DFT results

Task: estimate the r2SCAN+U shifted to the HSE06 gap result for CsGdFeO3 [#11].
Answer: refractive index n for 589 nm light polarised normal to (001) 1.87, refractive index along the b axis at 589 nm 2.05 and refractive index for 589 nm light polarised parallel to the a-axis 2.07

Task: estimate the r2SCAN+rVV10 result for C12H11CuIN3S2 [#2].
Answer: average QTAIM atomic volume of Cu 13.7 Å^3, average QTAIM atomic volume of C 10.7 Å^3, average QTAIM atomic volume of N 16.5 Å^3, average QTAIM atomic volume of H 6.5 Å^3, average QTAIM atomic volume of S 25.2 Å^3 and average QTAIM atomic volume of I 50.5 Å^3